First-principles data

crystal; space group; case; functional; remark; result; experimental value
CsAgBr2; P4/nmm; -; PET-OMAD-S (machine-learned potential); -; formation energy per atom -1.17 eV/atom; -
Pt5Pd7; Cm; -; DFT-PBEsol; -; near-Fermi-level density of states (DOS, window half-width ≈ 0.4 eV) 1.619 states/eV per atom; -
Pb4TiRuO8; Cmmm; -; DFT-PBEsol; -; formation energy per atom -1.51 eV/atom; -
87R-carborundum; R3m; +1.2% biaxial strain in the (11-20) plane; r2SCAN+D3(BJ); -; calculated direct band gap 3.447 eV; unstrained SiC (cubic, F-43m): smallest direct gap = 6.0 eV (300 K)
Ni3Cu6Sn2Bi; P3m1; -; rVV10; -; near-Fermi-level density of states (DOS, window half-width ≈ 0.4 eV) 0.406 states/eV per atom; -
SbSe2; P63/mmc; -; rev-vdW-DF2; -; "near-Fermi-level density of states (DOS, window half-width ≈ 0.2 eV) 0.613 states/eV per atom; energy per atom referenced to the C2/m structure 212.7 meV per atom"; -
V6CO2; P-31m; -; PET-MAD-S 1.6 (machine-learned potential); -; "C11 289.8 GPa; C12 233.0 GPa; C13 213.4 GPa; C33 307.8 GPa; C44 45.96 GPa"; -
NaLiVF6; P312; -; DFT-r2SCAN; -; "ρ 3.245 g/cm3; mean nearest-neighbor separation 1.919 Å; lattice constant a 5.061 Å; lattice parameter c 4.496 Å; average distance from the V site to its 6 nearest neighbors 1.857 Å"; -
SrMg2Zn6; Immm; -; MACE-MPA-0 (machine-learned potential); -; mean atomic volume 21.0 A^3/atom; -
Ga3AlAsSb3; R3m; -; DFT (LDA); -; near-Fermi-level density of states (DOS, window half-width ≈ 0.2 eV) 0.036 states/eV per atom; -
Eu2CuAu3Pb4; C222; -; DFT-PBEsol; -; "ρ 11.61 g/cm3; mean nearest-neighbor separation 2.879 Å; lattice constant a 6.687 Å; b 11.42 Å; lattice parameter c 6.692 Å; average distance from the Pb site to its 5 nearest neighbors 2.783 Å"; -
SnZrS2Se2; C2/m; -; rev-vdW-DF2; -; mean atomic volume 24.5 A^3/atom; -
MnRh2Pt6; C2/m; -; DFT-PBEsol; not the ground state; "ρ 18.30 g/cm3; mean nearest-neighbor separation 2.681 Å; lattice constant a 11.63 Å; b 3.852 Å; lattice parameter c 6.120 Å; lattice angle β of the conventional cell 108.7 deg"; -
MgV5O12; C2; -2% uniaxial strain along [100]; HSE12s; -; magnetic moment per atom 0.17 μB/atom; -
Zr2B3; Cmcm; +2% uniaxial strain along [001]; HISS; -; "near-Fermi-level density of states (DOS, window half-width ≈ 0.2 eV) 0.205 states/eV per atom; strain energy 7.421 meV per atom; uniaxial stress σ (positive in tension) 10.36 GPa"; -
SrCuAsF; P4/nmm; -; DFT-PBEsol; -; mean atomic volume 17.6 A^3/atom; -
CrGeAl2; I4/mmm; +5.4% shear strain between [100] and [001]; MS-B86bl; -; magnetic moment per atom 0.00 μB/atom; -
Ba2TeSe; P4/mmm; -; AM05; -; calculated band gap 0.91 eV; -
TiSiC2; P63mc; +1.5% uniaxial strain along [11-20]; DFT-PBEsol; -; mean atomic volume 11.7 A^3/atom; -
Mn3Fe2Ni2; Imm2; -; DFT-HSE06; doubtful: it includes the strain energy of another functional's geometry; formation energy per atom 0.42 eV/atom; -
NbW3Se5Te3; P3m1; -1.5% uniaxial strain along [0001]; optB88-vdW; -; near-Fermi-level density of states (DOS, window half-width ≈ 0.4 eV) 0.256 states/eV per atom; -
As3SeS2Cl3; P1; P1 order with 33% unlike pairs; PET-OMat-S (machine-learned potential); doubtful: it includes the strain energy of another functional's geometry; formation energy per atom -0.35 eV/atom; -
CdCr2VO6; R3; +2% uniaxial strain along [11-20]; DFT-PBEsol; -; magnetic moment per atom 0.70 μB/atom; -
Ti3SiO; Pm-3m; -; MS-B86bl; -; formation energy per atom -1.15 eV/atom; -